Simulation summary

Task: estimate the r²SCAN on HSE06 geometries result for Mo_Al in AlN (charge -1, spin 2, about C1 symmetry, nucleus: Al with 4 N at 1.86 to 1.91 Å, 3.17 Å from the atom with the most spin) (remark: the isotropic part lacks core polarization).
Answer: ²⁷Al isotropic hyperfine coupling constant 7.21 MHz and ²⁷Al anisotropic hyperfine constant b (A∥ = a + 2b) 0.51 MHz